First-principles data

Crystal & System & Method & Remark & Result \\
\hline
splitting of surface-bound ScBr3 into surface-bound ScBr2 and Br on the Al/Sc-terminated (111) face of Al3Sc already carrying 10.3 adsorbed hydrogen atoms per square nanometer & A = 1.16 nm² & r2SCAN+rVV10//rev-vdW-DF2 & the same calculation in rev-vdW-DF2 missed its lab check on clean surfaces' barriers; the barrier may be too high, as the path starts above the reactants' lowest state; no saddle was found on the path & ΔE_max of the proposed path vs. adsorbed reactant 1.11 eV; apparent activation energy along the proposed path, relative to the reactant in the gas phase -1.56 eV; ΔE_max of the proposed path (covered − clean surface, gas-phase reference) 0.93 eV \\
reaction AlH3(N(CH3)3)* → AlH3* + N(CH3)3* on Al-terminated θ-CuAl2(001) precovered with 2.2 Me-amd per nm² & 1.83 nm² cell, Me-amd: N,N'-dimethylacetamidinate & rev-vdW-DF2 & this method missed its lab check on clean surfaces' barriers; the layer has a lower arrangement that the search missed; the layer rearranges into a higher form than its reference, and a lower one may exist; no saddle, and the path may rise further & ΔE_max of the proposed path vs. adsorbed reactant 1.04 eV; apparent activation energy along the proposed path, relative to the reactant in the gas phase -0.10 eV \\